RS-DDH gives C2H6Hg2O6Se2 (C2/c) (at 6 GPa) a calculated minimum vertical band gap of 3.944 eV.

r2SCAN+SOC predicts that SrAg2SeTe (P3m1) has a calculated minimum vertical band gap of 0.626 eV.

PBEsol gives Fr4K2ICl5 (P-3m1) (at 6 GPa) a calculated minimum vertical band gap of 2.887 eV.

r2SCAN predicts that monoclinic PbGeAs2O8 (C2/m) has a calculated minimum vertical band gap of 3.919 eV.